Q: What does rev-vdW-DF2//r2SCAN+rVV10 give for ZrCl4 adsorbed on bare NiO(100) (coverage 0.73 per nm², intact) (remark: not checked against measurements; no Hubbard U)?
A: The adsorption energy E_ads (negative = exothermic) is -2.68 eV.

Task: estimate the r2SCAN+rVV10 result for a Cl atom (bonded to Sn; Cl-Sn 2.34 Å) of intact adsorbed SnCl4 on α-cristobalite SiO₂(101) slab terminated by 2.4 Me3SiO and 2.4 OH groups per nm² of surface (coverage 0.61 per nm²) (remark: one of several forms of this termination).
Answer: vertical offset Δz from the highest non-H atom of the pre-adsorption surface 1.1 Å

Q: What does HISS give for V_Ge near the HfO₂/Ge(001) interface (4.7 Å into the Ge from interface 1, the upper (001) face of Ge against HfO2, at a site bonded to 4 Ge) (remark: one site in one model; the same calculation in HSE06 missed its lab check)?
A: The effective Hubbard correlation energy U of the defect at charge +1 is 0.21 eV.

Q: What does DFT-PBEsol give for Mn substituting for Al at the coincidence interface of Al-terminated θ-CuAl2(001) with Ti(0001) (one solute atom per 1.08 nm², matched at 3:15 surface cells, rotated by 15°, Ti strained by 0.1% and -3.6%) (remark: not checked against measurements; an idealized interface, with no sites tried inside the Ti; the partner has distorted; the interface was relaxed in a higher electronic state)?
A: The min E_seg vs. substitutional solute in bulk CuAl₂ (E_seg < 0: segregation favored) is -0.11 eV.